First-principles data

beta-Si3N4 (P63/m), interstitial Si, charge -1, spin 1/2, about Cs symmetry
functional: r2SCAN on HSE06 geometries
total spin population on the N atoms: 0.29 electrons
total spin population on the Si atoms: 0.70 electrons

the reaction CH3OH* → CH3O* + H* on Ru(10-11)
functional: rev-vdW-DF2
remark: not checked against measurements
surface reaction energy ΔE, each adsorbate in its own cell: -0.95 eV

gas-phase dissociative ionization e⁻ + Al(CH2SiMe3)Cl2 → Al(CH2SiMe3)Cl + Cl⁺ + 2 e⁻
functional: r2SCAN-D4//ωB97X-D3(BJ)
remark: not checked against measurements
reaction threshold energy from thermochemistry at 0 K: 18.06 eV

amorphous oxide with a metal composition of In:Ga:Zn = 3:1:2, In atom (neighbours O at 2.10, 2.16, 2.16 and 2.24 Å; nearest metal Zn at 3.01 Å; 2.1 Å from the defect) with the most spin in its sphere at an O vacancy (charge +1; the missing O was bonded to 3 In and 1 Zn; nearest metals Zn at 1.7 Å, In at 2.1 Å, In at 2.4 Å, In at 2.7 Å and In at 3.4 Å)
functional: HSE06 on r2SCAN geometries
remark: a learned potential made the glass; it may ionize in a larger cell; this form is never the stable one in HSE06
s-orbital spin population in the atom's PAW sphere: 0.124 electrons
on-site p spin magnetisation within the PAW radius: 0.065 electrons
atomic d spin population ρd within the PAW radius: 0.007 electrons

(101̄0)-oriented 180° domain wall in AlN with the wurtzite structure, IDB*-type zigzag inversion domain boundary
functional: HSE06 on r2SCAN+rVV10 geometries
remark: not checked against measurements; small changes of the gap are unreliable
calculated energy gap (of a single domain, on the supercell's k-mesh): 5.63 eV
calculated energy gap (with the walls, on the supercell's k-mesh): 5.51 eV
VBM energy measured from the VBM of a single domain: 0.09 eV
conduction band edge energy referenced to the single-domain conduction band edge: -0.03 eV

dissociative (e,2e) reaction of gas-phase TiF₃Cl leading to neutral TiF₃ and the Cl⁺ ion
functional: CCSD(T)//ωB97X-D3(BJ)
remark: not checked against measurements; some of this molecule's thresholds have a large triples correction
reaction threshold energy from thermochemistry at 0 K: 16.97 eV

BN (F4̄3m, no. 216), In solute atom at an B lattice site, coherent TB on (111),, rotation-type twin, total supercell charge 0
functional: r2SCAN
remark: not checked against measurements
E_seg at the site nearest the fault plane, negative for binding: -0.237 eV
ΔE_seg (most favorable site near the fault, negative = segregation favored): -0.333 eV
Δγ per 1% of sites (dilute random solution estimate): -8.7 mJ/m²

a-Al₂O₃ with an OH site density of 7.2 sites/nm², reaction O-H* + MoO2Cl2 → O-MoO2Cl* + HCl at a full inhibitor layer of pyridine (bound by pyridine → pyridine*; 0.9 per nm²), 1.11 nm² of surface per supercell
functional: optB88-vdW//r2SCAN+rVV10
remark: not checked against measurements; one patch of a glass that a learned potential made; the slab has a lower form
saddle-point energy relative to the isolated reactants: -0.94 eV
activation barrier from the adsorbed state: 0.80 eV
ΔE_rxn (separated reactants → separated products): -1.06 eV